DFT results

Ge7Si3 [Cm, monoclinic], neutral germanium vacancy defect (site 7 of 7), supercell size: 30 atoms | GFN1-xTB (tight binding) | computed gap between the highest occupied and lowest unoccupied levels 0.000 eV
IrCu2Al3 intermetallic [Cmmm, orthorhombic], (100) face, thickness t = 8.4 Å | PET-MAD-S 1.6 (machine-learned potential) | γ_surf 1.34 J m⁻²
tantalum niobium germanide (TaNb2Ge6) [C222, orthorhombic] | PBE+rVV10L | computed band gap Eg 0.00 eV
(010) orthorhombic barium chloride surface, thickness t = 9.3 Å | rSCAN | ionisation energy 7.03 eV
(11-20) AlInAsSb surface [R3m, rhombohedral], thickness t = 6.5 Å | PBE | electron affinity χ 4.68 eV
AlGa3AsP2Sb [Pmm2, orthorhombic] | PBEsol | compression modulus 72 GPa
SbAs7 [Pm, monoclinic], silicon replacing arsenic (site 7 of 7), substitution level 1/28 | PBE+D3(BJ) | a 6.632 Å | lattice constant b 3.829 Å | c-axis lattice parameter 7.237 Å | average distance from the dopant site to its 3 nearest neighbors 2.489 Å | atomic volume change ΔΩ/Ω0 -0.638 %
(100) sodium azide surface [C2/m, monoclinic], thickness t = 8.9 Å | PBEsol | computed band gap Eg 4.08 eV
alpha-tin monoxide [P4/nmm, tetragonal], neutral oxygen vacancy defect, 32-atom supercell, O-rich conditions | SevenNet-l3i5 (machine-learned potential) (remark: doubtful: it includes the strain energy of another functional's geometry) | formation enthalpy 3.50 eV
Hf2Se3Te [P3m1, trigonal], neutral hydrogen in an interstitial position, supercell size: 24 atoms | PBE (remark: doubtful) | DOS within ~0.4 eV of EF 0.169 states/eV per atom
strontium hafnium titanium oxide (Sr2HfTiO6) [I4/m, tetragonal], bismuth replacing hafnium, substitution level 1/4 | r2SCAN+D3(BJ) (remark: doubtful) | net μ_spin per cell 0.111 Bohr magnetons | maximum local spin moment 0.015 Bohr magnetons
C15 Co2Ta [Fd-3m, cubic], zirconium replacing tantalum, substitution level 1/8 | PBE | a 6.744 Å | average distance from the dopant site to its 16 nearest neighbors 2.860 Å | atomic volume change ΔΩ/Ω0 1.055 %
Ga2Al2P3As [R3m], (11-20) surface, 7.9 Å film | PBE | ⟨dNN⟩ 2.367 Å | distance between the top and bottom atomic planes of the slab 6.671 Å | minimum atomic pair distance r_min 2.340 Å
ZnGeSn2O6 [R3, rhombohedral] | PBEsol | formation enthalpy -1.46 eV per atom
BiSnSbTe4 [R3m, rhombohedral] | LDA | formation enthalpy -0.19 eV per atom
(100) TiHfGeSi3 surface [C2, monoclinic], thickness t = 8.6 Å | r2SCAN+D3(BJ)-ATM | vacuum work function 4.12 eV
(100) HInO2 surface [Pmn21, orthorhombic], thickness t = 4.9 Å | revPBE+D3(BJ) | electron affinity χ 4.20 eV
iron nickel oxide (FeNiO2) [P4/mmm, tetragonal] | PBE | magnetic moment 1.50 μ_B/atom
Si2CGe [R3m, rhombohedral], neutral germanium-on-silicon antisite (next to 1 C), supercell size: 28 atoms | r2SCAN | average outward movement of the atoms coordinating the defect site 0.043 Å | greatest distance moved by any host atom 0.055 Å
NiFe intermetallic [C2/m, monoclinic], (100) face, thickness t = 8.1 Å | r2SCAN | computed band gap Eg 0.00 eV
zincblende SiGe | GFN1-xTB (tight binding) | mean atomic volume 23.1 Å³/atom
copper zinc sulfide (CuZnS2) [P3m1, trigonal] | PET-MAD-S 1.6 (machine-learned potential) | formation enthalpy -0.62 eV per atom
KNaSe [Pnma], (001) surface, 8.8 Å film | WC | electron affinity χ 1.51 eV
GaBiCS [R3m, rhombohedral], 2D sheet, number of layers: 2 | PBE+D4 (remark: doubtful) | ionisation energy 6.23 eV